First-principles data

polar orthorhombic (Pca21) Hf$_{0.5}$Zr$_{0.5}$O$_{2}$ with Ba on 3.12% of the cation sites and Ta on 6.25% of the cation sites, relaxed lattice parameters and positions (zero stress), one Zr$_{15}$Hf$_{14}$Ta$_{2}$BaO$_{64}$ SQS, no configurational averaging by DFT (LDA) (remark: not checked against measurements) → Hill bulk modulus, B$_{H}$ 217 GPa, Hill shear modulus, G$_{H}$ 107 GPa
an intermediate of the gas-phase protolysis Ru(C2H5)Cp(CO)2 + CH3OH → Ru(CH3O)Cp(CO)2 + C2H6, singlet, in which the incoming O or N is bound to a CO's carbon by PBE0-D3(BJ)//ωB97X-D3(BJ) (remark: not checked against measurements) → enthalpy relative to the separated reactants at 298 K 41.0 kJ/mol
amorphous ternary oxide containing gallium and zinc in a mole ratio of 2 to 1, Ga atom (bonded to 4 O at 1.85 to 1.91 Å), quenched sample no. 7, free of defects by HSE06 on r2SCAN geometries (remark: such values missed their lab check; a learned potential made the glass) → NQCC C_Q for Ga-71 -13.8 MHz
rhombohedral diantimony tritelluride in R$\bar{3}$m, #166, tetradymite structure, tensile loading in the [10$\bar{1}$0] direction, all other stress components relaxed to zero by r2SCAN+rVV10 → gap between the layers (at 0% tensile strain) 2.976 Å, gap between the layers (at 1% tensile strain) 2.965 Å, gap between the layers (at 2.5% tensile strain) 2.935 Å, gap between the layers (at 5% tensile strain) 2.869 Å
V_O with added N near the a-ZrO$_{2}$/a-Al$_{2}$O$_{3}$ interface, 0.1 Å into the a-Al$_{2}$O$_{3}$ from interface 1 by DFT-HSE06 (remark: one site in one model; the defect moves or rebonds away from this site; its depth differs with its charge; this method missed its lab check) → Fermi contact coupling of 14N at the atom carrying the most spin, charge state +2 32.3 MHz
bare Cu(100) slab, surface Cu atom (bonded to H and 8 Cu; level with the adsorbate-free surface's top heavy atom; one of 4 alike) beside the adsorbed product of the step H2O → OH* + H* (H2O dissociates at a bond to H), coverage 0.99 × 10¹⁴ cm⁻² by r2SCAN+rVV10 (remark: the product may have lower forms) → bond length d(Cu-H) 1.87 Å, lower end of the Cu–Cu bond-length range 2.46 Å, largest bond length d(Cu–Cu) 2.53 Å
one tantalum atom on free-standing monolayer 1H-MoTe$_{2}$ with oxygen in place of one tellurium of the upper face, at the preferred binding site by r2SCAN+rVV10 → z − z$_{mid}$, with z$_{mid}$ the mid-plane of the sheet 0.02 Å, electrons lost by Ta according to Bader charge analysis 1.44 e, local magnetic moment on the Ta atom from Hirshfeld partitioning 0.12 μB, total magnetic moment 1 μB, nearest-neighbor Ta–O distance 2.01 Å, nearest-neighbor Ta–Mo distance 2.60 Å
beta-carborundum, antisite silicon on the carbon sublattice, 3C polytype, charge +1, spin 1/2, about Cs symmetry, nucleus: Si with 3 C at 1.86 to 1.88 Å and 1 Si at 2.16 Å, 2.16 Å from the atom with the most spin, mean of 2 alike by DD-PBE0 on HSE06 geometries (remark: the isotropic part lacks core polarization) → A$_{iso}$(²⁹Si) 6.72 MHz, anisotropic ²⁹Si hyperfine constant b (A∥ = a + 2b) -2.82 MHz
HfO$_{2}$ (polar orthorhombic Pca2₁) doped with Ba on 6.25% of the cation sublattice and charge-balanced by vacancies on 3.12% of O sites, (001) film, +2% biaxial strain, Hf$_{30}$Ba$_{2}$O$_{62}$ SQS cell, homogeneous polarization switching via Pbcm with O crossing the cation planes by HSE06 on r2SCAN+rVV10 geometries (remark: not checked against measurements) → polarization switching barrier 170.9 meV per formula unit
AlAs in F-43m, under a constant hydrostatic pressure of 4 GPa, in shear on (111) along [11-2], other stresses relaxed, stress and strain counted from the hydrostatic state by DFT-r2SCAN → lowest phonon frequency at 31.5% shear strain (small-supercell wavevectors, translational modes excluded, negative if imaginary) 2.37 THz
interstitial O near the interface of monoclinic ZrO2(001) on amorphous SiO2, 3.6 Å into the monoclinic ZrO2 from interface 1, bonded to 1 O + 3 Zr at charge +2, bonded to 3 Zr at charge -2 by DFT-HSE06 (remark: one site in one model; the defect moves or rebonds away from this site; its depth differs with its charge; this method missed its lab check; includes rebonding) → 1D configuration coordinate offset ΔQ, charge states +2/0 12.3 amu^½ Å
elementary step CH$_{3}$NH* → CH$_{3}$* + NH* over Mo/Si-terminated MoSi$_{2}$(110) (tetragonal phase) by harmonic transition-state theory on r2SCAN+rVV10//rev-vdW-DF2 (remark: the same calculation in rev-vdW-DF2 missed its lab check on barriers) → base-10 logarithm of the forward reaction rate constant in s⁻¹ at 200 °C -2.7, base-10 logarithm of the forward reaction rate constant in s⁻¹ at 300 °C 0.1, base-10 logarithm of the forward reaction rate constant in s⁻¹ at 400 °C 2.1, log10 of the backward rate constant in site⁻¹ s⁻¹ at 300 °C and unit coverages -6.9
amorphous InGaZnO4, H atom (neighbours Zn at 1.68 Å (which has 3 O), In at 1.99 Å (4 O); nearest O at 2.80 and 2.90 Å) at an O vacancy holding one H (charge -1; as H on metal; the missing O was bonded to 3 In and 1 Zn; nearest metals In at 1.7 Å, Zn at 1.7 Å, In at 2.1 Å, In at 2.5 Å and Ga at 3.6 Å) by LAK on r2SCAN geometries (remark: such values missed their lab check, which had only other elements; a learned potential made the glass; it may ionize in a larger cell; metals trap two of the electrons, and in HSE06 such forms are almost never as stable as charge +1) → ²H quadrupolar coupling constant (C_Q) 0.047 MHz, quadrupolar asymmetry parameter η$_{Q}$ 0.53
reaction Ru(acac)2(CO)2* → Ru(acac)2(CO)* + CO* on Ru(0001) precovered with 5.7 CO per nm², 1.59 nm² cell, acac: acetylacetonate by harmonic transition-state theory on rev-vdW-DF2 (remark: this method missed its lab check on clean surfaces' barriers; any barrier to entering the layer is left out; may be too fast, as any rise to the separated fragments isn't counted) → log10(reaction probability per collision from the gas) at 300 °C, site blocking by the layer ignored 0.0
reaction Ti(N(CH3)2)2Cl2* → Ti(N(CH3)2)2Cl* + Cl* on Al-terminated γ-TiAl(110) precovered with 6.6 H per nm², A = 1.37 nm² by rev-vdW-DF2 (remark: this method missed its lab check on clean surfaces' barriers; the layer rearranges into a lower form than its reference; counts from the reactant's rearranged layer) → transition-state energy relative to the adsorbed reactant 0.57 eV
diamond cubic elemental silicon in Fd$\bar{3}$m, #227, complex formed by germanium at a substitutional site and interstitial silicon, spin state with total moment 1 μB for defect charge +1 and 0 μB for defect charge 0, metastable form of the defect at charge +1 by HISS (remark: it has rearranged away from the named sites; one charge is never the lowest (negative U); such barriers missed their lab check, and real ones can be far lower) → Marcus barrier height for electron trapping at the defect with charge +1 0.30 eV, nonradiative hole capture barrier in the Marcus approximation, charge state 0 before capture 0.04 eV
bixbyite diindium trioxide in Ia$\bar{3}$, #206, substitutional tellurium on the oxygen site, spin state with total moment 1 μB for defect charge +3 and 0 μB for defect charge +2, metastable form of the defect at charge +2 by HISS (remark: it has rearranged away from the named sites; one charge is never the lowest (negative U); the host also self-traps holes; such values missed their lab check) → emission FWHM at 0 K for hole capture in charge state +2 0.40 eV
outward diffusion of O at the Rh(111) surface, the most weakly bound atom of an adsorbed layer of 14.2 O atoms/nm² (8 per cell), with the others left on the surface, from its most stable site 2.15 to 4.3 Å deep to that up to 2.15 Å deep by RPBE + harmonic transition-state theory on rescaled rev-vdW-DF2 geometries and vibrations (remark: not checked against measurements) → log10 k (k in s⁻¹) at 200 °C 1.4, log10 k (k in s⁻¹) at 300 °C 3.5, log10 k (k in s⁻¹) at 400 °C 4.9
bond scission step SiHCl$_{3}$* → SiCl$_{3}$* + H* on the Ni/Si-terminated (111) facet of NiSi decorated with Ni adatoms at 7.8 nm⁻², A = 1.16 nm² by harmonic transition-state theory on RPBE//rev-vdW-DF2 (remark: an adsorbed state may be short-lived; it may split as it lands; no saddle, as the path falls straight to the products; may be too fast, as any rise to the separated fragments isn't counted) → base-10 logarithm of the forward reaction rate constant in s⁻¹ at 200 °C 10.8, base-10 logarithm of the forward reaction rate constant in s⁻¹ at 300 °C 11.1, base-10 logarithm of the forward reaction rate constant in s⁻¹ at 400 °C 11.3
reaction Cu(P(CH3)3)(Cp)* → Cu(cyclo[CCHCHCHCH])(P(CH3)3)* + H* on Al-terminated θ-CuAl2(001) precovered with 6.0 C2H5 per nm², A = 1.83 nm² by r2SCAN+rVV10//rev-vdW-DF2 (remark: the same calculation in rev-vdW-DF2 missed its lab check on clean surfaces' barriers; the surface itself rearranges; it may split as it lands; the barrier may be too high, as the path starts above the reactants' lowest state; the layer rearranges into a higher form than its reference, and a lower one may exist; the search may have missed a lower arrangement of the layer) → transition-state energy relative to the adsorbed reactant 2.69 eV
Ga_Si defect near the interface of SiO$_{2}$ with the polar faces of GaN, 2.0 Å inside the a-SiO$_{2}$ layer, measured from interface 1 with the Ga-face (0001) of GaN, site bonded to 4 O atoms by TASK (remark: one site in one model; involves a charge at which the stack's own anions bond to each other; the same calculation in HSE06 missed its lab check) → spacing of the (q/q−1) and (q+1/q) charge transition levels, U_eff = ε(q/q−1) − ε(q+1/q), at q = 0 0.79 eV
substitutional N on an O site near the amorphous HfO$_{2}$/amorphous InGaZn$_{4}$O$_{7}$ interface, 2.9 Å from interface 2 in a-InGaZn$_{4}$O$_{7}$, coordinated by 1 Ga and 3 Zn by DFT-HSE06 (remark: one site in one model; the glass itself may hold the carrier; includes a wider rearrangement of the stack; not converged with the cell's size; its depth differs with its charge; this method missed its lab check; includes rebonding) → vertical trap level E$_{T}$ − E$_{V}$(a-InGaZn$_{4}$O$_{7}$) for charge +3 → +4 0.53 eV, relaxation energy after the vertical transition from charge +3 to +4 1.54 eV, 1D configuration coordinate offset ΔQ, charge states +4/+3 8.4 amu^½ Å
β-Ga$_{2}$O$_{3}$(010) slab with a fluorinated surface holding 11.6 F per nm², ligand transfer F* + SiCl2(CH3)2 → Cl* + SiFCl(CH3)2, which hands Cl to a top Ga atom (originally bonded to 3 F and 2 O), cell area 1.37 nm² by RPBE//r2SCAN+rVV10 (remark: not checked against measurements; the ligand ends on another atom; the surface is metastable, as it has a lower form) → reaction energy at infinite separation of both reactants and products -0.61 eV, ΔE$_{des}$ of the gaseous product -0.65 eV
gaseous PH2(hmds), name: (bis(trimethylsilyl)amino)phosphine by G0W0@ωB97X-D3(BJ)//ωB97X-D3(BJ) (remark: not checked against measurements) → binding energy of occupied level 16, counted from the highest, with levels of like energy grouped 22.0 eV, binding energy of occupied level 17, counted from the highest, with levels of like energy grouped 22.9 eV, binding energy of occupied level 18, counted from the highest, with levels of like energy grouped 26.0 eV
cubic gallium(III) antimonide, complex formed by antisite gallium on the antimony sublattice and substitutional tellurium on the antimony site, lowest-energy configuration for each charge state by DFT-r2SCAN (remark: not checked against measurements) → P$_{min}$ (q = -1, E$_{F}$ at VBM), lowest principal value of the elastic dipole tensor P$_{ij}$ (P > 0 for expansion) -2.2 eV, elastic dipole P$_{mid}$ (intermediate eigenvalue, positive for outward expansion of the crystal), charge -1, E$_{F}$ = VBM -2.0 eV, elastic dipole tensor, max. principal value (q = -1, E$_{F}$ at VBM, > 0 for expansion) -1.5 eV
hafnon (hafnium(IV) silicate), substitutional beryllium on the hafnium site by DFT-HSE06 → lowest stable net charge -2 e
P substituting for Co at the coincidence interface of Si-terminated CoSi2(111) with N-terminated wurtzite AlN(000-1), one solute atom per 1.10 nm², matched at 9:13 surface cells, rotated by 13.9°, AlN strained by 0.7% and 0.7% by DFT-PBEsol (remark: the same calculation in r2SCAN missed its lab check; an idealized interface, with no sites tried inside the AlN; the conductor would break within itself first) → Rice-Wang change in work of separation per solute atom, solute on the CoSi$_{2}$ fracture surface (negative if embrittling) -1.50 eV
non-crystalline In–Ga–Zn oxide with [In]:[Ga]:[Zn] = 5:1:3, O atom (bonded to 1 In, 1 Ga and 1 Zn; 3.23 Å from the defect) at interstitial H (charge +1; as a hydroxyl; nearest metals Ga at 2.5 Å, In at 2.6 Å, In at 2.6 Å, In at 2.9 Å and In at 3.1 Å) by DFT-r2SCAN (remark: not checked against measurements; a learned potential made the glass; without the cell's charged background, about 0.2 eV higher per unit of positive charge; with the core hole its sign may differ) → initial-state O 1s core-level binding energy shift relative to the O average in the defect-free film 0.32 eV, initial-state ΔBE(O 1s) vs. the same atom without the defect -0.01 eV
amorphous In-Ga oxide (In:Ga = 3:1), O atom (bonded to 4 In; 3.54 Å from the defect) at interstitial H (charge -1; as a hydroxyl; nearest metals In at 2.6 Å, In at 2.6 Å, In at 2.9 Å, In at 3.2 Å and In at 3.5 Å) by DFT-r2SCAN (remark: such values missed their lab check; a learned potential made the glass; metals trap two of the electrons, and in HSE06 such forms are almost never as stable as charge +1) → ¹⁷O NMR quadrupolar coupling parameter C_Q -1.63 MHz, quadrupolar asymmetry parameter η$_{Q}$ 0.43
2H-WS$_{2}$ (P63/mmc) doped on the S site to F/(F + S) = 6.25% (2.3×10²¹ cm⁻³), bulk layered, fixed cell of the undoped crystal (r2SCAN+rVV10), periodic neutral dopants, mirror-only m site, SOC excluded by r2SCAN on r2SCAN+rVV10 geometries (remark: not checked against measurements; another form is close in energy, and other methods may prefer it; other states lie between the host-like edges) → theoretical dopant-induced band-gap change ΔE$_{g}$ between host-derived band edges 0.018 eV
B incorporated on the Si sublattice where Si-terminated CoSi$_{2}$(111) meets Ti(0001) in a coincidence lattice, 1 solute per 0.86 nm², 7:12 surface unit cell match, twist angle 10.9°, Ti strain -2.2% and -2.2% by DFT-r2SCAN (remark: this method missed its lab check; an idealized interface, with no sites tried inside the Ti; the partner has distorted; the fracture surfaces are metastable; may depend strongly on the coverage; the host has moments that may be an artifact; the interface was relaxed in a higher electronic state; the conductor would break within itself first) → Rice-Wang change in work of separation per solute atom, solute on the CoSi$_{2}$ fracture surface (negative if embrittling) 0.74 eV, segregation-induced change in W$_{sep}$ per unit area (solute staying on the CoSi$_{2}$ fracture surface) 0.14 J m⁻²
a 6-atom Ta cluster on bare CoSi2(111), ending in a Si-Co-Si trilayer, lowest form found, unreacted with the surface by r2SCAN+rVV10 (remark: this method missed its lab check; a much lower form may have been missed; a larger cell may hold a lower, longer shape; rests on an intact structure that is metastable against reacting with the surface; the program warned about an electronic state; the heaped form may be barely stable, or a saddle) → ΔE of fission into supported clusters of size 3 and 3 -0.60 eV